Calculated properties

When a surface Zr atom (bonded to 6 O, and to F of the adsorbate; 1.6 Å below the adsorbate-free surface's top heavy atom) beside reacted CF3COOH (split into C2F3O2 (on Zr) and H (on O)) on hydroxylated (-111) surface of monoclinic ZrO2 with 4.5 bridging OH groups per nm² (surface coverage 0.75 nm⁻²) is calculated with PBEsol ΔSCF on r2SCAN+rVV10 geometries (remark: its lab check passed, but had no case like this; other products may be lower; less sure for a transition metal in a compound), the Zr 3d5/2 binding energy shift relative to the substrate peak is -0.22 eV.
We ran transition-state theory on rev-vdW-DF2//r2SCAN+rVV10 on the reaction AcOH → OAc* + H* (by O-H scission, opening one of the surface's Si-N bonds; AcOH = acetic acid) on β-Si3N4(0001) with surface group densities of 6.0 nm⁻² (OH) and 6.0 nm⁻² (NH) (1.50 nm² slab cell, gas phase at 10 Pa) (remark: this method missed its lab check on sticking probabilities; a higher saddle may lie on the way; a lower path may exist; the product can fall back, so it assumes a further step that takes 1 s; the slab has a lower form; with estimated vibrations) and found that its log10 of net reaction events per site per second at 150 °C, disregarding competing reactions is -24.0, its log10 of net reaction events per site per second at 250 °C, disregarding competing reactions is -22.2, its log10 of net reaction events per site per second at 350 °C, disregarding competing reactions is -20.9 and its log10 of net reaction events per site per second at 450 °C, disregarding competing reactions is -19.9.
We ran GGA-PBEsol on rock salt ZnO with Ca on 8.33% of the cation sites (stress-free, one quasi-random Zn44Ca4O48 cell) (remark: the same calculation in r2SCAN+rVV10 missed its lab check) and found that its energy above the wurtzite phase is 178.1 meV per formula unit.
When the reaction BN* → B* + N* on Si-terminated IrSi(011) (axes b < a < c) is calculated with RPBE//rev-vdW-DF2 (remark: not checked against measurements), the reaction energy at infinite separation of the adsorbed species is 2.16 eV.
When F in an interstitial site at the Si-terminated CoSi2(111)–Ru(0001) coincidence boundary (area per solute 0.86 nm², surface cell ratio 7:13, relative rotation 5.2°, residual Ru strain 2% / 2%) is calculated with GGA-PBEsol (remark: the same calculation in r2SCAN missed its lab check; an idealized interface, with no sites tried inside the Ru; the conductor would break within itself first), the change in ideal work of separation per segregant atom, Rice-Wang thermodynamic model, segregant on the Ru fracture surface (negative if embrittling) is -2.58 eV.
When Zr5CuSb3 in P6_3/mcm is calculated with r²SCAN, the cell parameter a is 8.613 Å and the unit-cell parameter c is 5.823 Å. Experimentally, it has a = 8.526, c = 5.786 Å (Hf5Sn3Cu type).
When the reactant complex of the gas-phase reaction Si(CH3)3(NHSi(CH3)3) + Si(OH)(OSiH3)3 → Si(CH3)3(OSi(OSiH3)3) + Si(CH3)3(NH2) (singlet; second reactant: a molecular model of a lone silanol; surface modeled: silica) is calculated with ωB97X-D3(BJ), the hydrogen–nitrogen distance for the bond that the reaction forms is 1.84 Å and the Mayer bond order (MBO) of the H–N bond created during the reaction is 0.14.
When the oxygen recoil atom in SiO2 (α-quartz phase, one run, 13.1 eV primary knock-on atom with 2 bonds to Si, 180 atoms, T = 0 K, initial velocity along [-0.78 1 -0.22 -0.16] at 89° to one of its bond vectors, aimed 0.8 Å off the O atom 3.5 Å ahead) is calculated with HSE06 on r2SCAN geometries (remark: not checked against measurements), the excess energy of the relaxed damaged cell over the undamaged cell is 8.00 eV.
We ran harmonic transition-state theory on rev-vdW-DF2 on the dissociation of SiCl2N(C(CH3)(NCH3))(CH3)* into SiClN(C(CH3)(NCH3))(CH3)* and Cl* on Si-terminated CoSi2(111) (remark: this method missed its lab check on barriers) and found that its log10 of the forward rate constant in s⁻¹ at 200 °C is 6.4, its log10 of the forward rate constant in s⁻¹ at 300 °C is 7.6, its log10 of the forward rate constant in s⁻¹ at 400 °C is 8.4 and its lg(k_rev/s⁻¹) at 300 °C, site-normalised, unit coverages is 8.9.
We ran r2SCAN+rVV10 with PBEsol's Born charges and ε∞ on anatase-phase TiO2 with 1 Al substituted for Ti and 1 H inserted interstitially in a cell of 16 formula units (most stable of the configurations tested, unstressed P1 structure, axes as in ideal anatase with a ≤ b, single-domain constant-strain values at 0 K) (remark: this method missed its lab check) and found that its isotropic average of the static dielectric tensor is 42.7, its a-axis static dielectric constant is 50.8, its total (electronic + ionic) dielectric constant along b is 51.9 and its static dielectric tensor component ε_cc is 25.3.
When the W(100) slab with a single C-for-W substitution at 1.5 Å depth (off-site relaxation of C) is calculated with r2SCAN+rVV10 on rescaled rev-vdW-DF2 geometries (remark: the same calculation in rev-vdW-DF2 missed its lab check on pure metals; metastable, as a structure with a displaced host atom lies over 1 eV lower), the substitution energy of C for W (C referenced to gas-phase CH4 minus 2 H2, W to solid W) is 2.00 eV and the energy of the impurity at this site relative to the same kind of site 4.6 Å deep (negative means more stable here) is -2.62 eV.
When the reaction MoCl3* → MoCl2* + Cl* on Si-terminated tetragonal MoSi2(112) is calculated with rev-vdW-DF2 (remark: this method puts whole depositions too far uphill), the reaction energy at infinite separation of the adsorbed species is -0.45 eV.
We ran rev-vdW-DF2 on the band of the O-H stretch of hydrogen-bonded OH bonded to two Hf (one mode per cell) at the reacting site before the step O-H* + SiMe3Cl → O-SiMe3* + HCl on hydroxylated monoclinic HfO2(-111) with terminal and bridging OH densities of 2.3 and 2.3 nm⁻² respectively (slab model with a cell area of 1.3 nm²) (remark: not checked against measurements) and found that its infrared band strength per cell for out-of-plane polarisation is 38 km/mol.
When dissociative electron ionisation of an isolated SeO2Cl molecule into SeO2⁺, atomic chlorine and 2 outgoing electrons is calculated with CCSD(T)//ωB97X-D3(BJ) (remark: not checked against measurements), the E_th (thermochemical, 0 K) is 12.18 eV.
We ran r²SCAN on As on Mg's site in MgO in Fm-3m (charge +1) and found that its As–O distance to the 6 nearest O neighbors is 2.14 Å and its As–O stretching force constant for the 6 nearest O neighbors is 0.8 eV/Å².
We ran HSE on tungsten substituting for sulfur in a free-standing 2H Janus WSSe single layer (remark: not checked against measurements) and found that its defect formation energy (DFE) at q = 0 vs. W(bcc) and S(α) is 6.89 eV.
We ran r2SCAN with HSE06 band edges on Gd on Si's site in 4H-SiC in P63mc (on the 2a site with 4 C neighbours at a mean 1.88 Å, in the growth that favours it most, with chemical potentials relative to the elements of -1.19 eV for Gd and -0.59 eV for Si) (remark: not converged with the cell's size; the guest's 4f shell is frozen; not checked against measurements) and found that its formation energy in the +1 charge state with the Fermi level at the valence band maximum is 4.57 eV, its formation energy in the 0 charge state with the Fermi level at the valence band maximum is 5.08 eV, its formation energy in the -1 charge state with the Fermi level at the valence band maximum is 6.09 eV and its defect formation enthalpy with the Fermi energy at midgap is 4.52 eV.
When the reaction MoO2Cl2 → MoOCl2* + O* at a full inhibitor layer of pyrrole (bound by pyrrole → C4H4N* + ½ H2; 4.6 per nm²) on bare Mo(110) (1.54 nm² cell, gas at 10 Pa) is calculated with transition-state theory on rev-vdW-DF2//r2SCAN+rVV10 (remark: not checked against measurements; from a constrained structure, not a true saddle; the adsorbed precursor is ionized, so this holds only at about one per cell; the inhibitors move aside, over an unknown barrier; the top may be a constrained point on the way into the layer; with estimated vibrations), the activation energy for reaction out of the adsorbed state from the Arrhenius equation at 400 °C is 0.41 eV, the log10 of the surface reaction rate constant relative to the adsorbed state, k in s⁻¹, T = 400 °C is 8.7 and the log10 of forward reaction events per site per second at 400 °C, disregarding the reverse reaction is 0.5.
We ran HSE06 on r2SCAN+rVV10 geometries on polar Pca2₁ HfO2 with cation-site fractions of 6.25% La and 3.12% W (zero pressure, single Hf29La2WO64 SQS realization, uniform (no nucleation or domain walls) switching via Pbcm with through-plane O displacement past the cations) and found that its computed band gap E_g (at the transition state) is 3.86 eV.
When the gas-phase dissociation SiHMe2Cl → SiHMeCl + CH3 is calculated with r2SCAN-D4//ωB97X-D3(BJ) (remark: not checked against measurements), the dissociation energy at 0 K is 3.61 eV.
We ran B3LYP-D4/C-PCM on the first transition state in the aqueous cleavage of the B-O bond of B(OH)F-OSi(OH)3 (a cluster model of borosilicate glass) by F⁻ (3 further explicit waters, etchant at 1 mol/L, associative path; at this point: B-F forms) and found that its internuclear distance of the scissile B–O bond to the leaving group is 1.363 Å, its abs(ν_imag) is 74 1/cm, its forming B–F bond distance is 2.270 Å and its ∠(forming bond, bond to LG) is 96 °.
When Lu2Zn17 in R-3m (r2SCAN structure) is calculated with r2SCAN + Boltzmann transport with a constant mean free path (remark: this method missed its lab check; the mean Hall coefficient's sign depends on the scattering that is assumed; the bands' parts of the mean Hall coefficient nearly cancel, so unequal scattering could change even its sign), the weak-field ordinary Hall coefficient at 295 K with the magnetic field along the a axis is 1.09 ×10⁻¹⁰ m³/C, the 295 K low-field ordinary Hall coefficient (B along c, electrons negative, holes positive) is 3.16 ×10⁻¹⁰ m³/C and the 295 K ordinary Hall coeff. (low field, avg. over directions, − for electrons, + for holes) is 1.78 ×10⁻¹⁰ m³/C.
When an H atom (neighbours Zn at 1.71 Å (which has 3 O), Zn at 1.75 Å (3 O); nearest O at 2.89 and 2.90 Å) at an O vacancy holding one H (charge +1; as H on metal; the missing O was bonded to 4 Zn; nearest metals Zn at 1.8 Å, Zn at 1.8 Å, Zn at 2.4 Å, Zn at 2.9 Å and Zn at 3.1 Å) in a-In-Zn-O (cation ratio In:Zn = 1:5) is calculated with HSE06 on r2SCAN geometries (remark: such values missed their lab check, which had only other elements; a learned potential made the glass), the ²H quadrupole coupling constant C_Q is 0.045 MHz and the η_Q is 0.82.
We ran HSE on a v_N-Li_Al pair in AlN (charge-state-specific ground-state geometry) (remark: not checked against measurements) and found that its formation energy relative to the unstrained crystal at -1.5% hydrostatic volume strain, defect charge 0 is 75 meV, its formation energy relative to the unstrained crystal at +1.5% hydrostatic volume strain, defect charge 0 is -89 meV, its E_form(ε_biax = -2%) − E_form(ε_biax = 0), (001) plane, q = 0 is 140 meV, its E_form(ε_biax = +2%) − E_form(ε_biax = 0), (001) plane, q = 0 is -276 meV, its change in defect formation energy at -1% strain under uniaxial stress along [100] for charge state 0, most favorable orientation is 26 meV and its change in defect formation energy at +1% strain under uniaxial stress along [100] for charge state 0, most favorable orientation is -45 meV.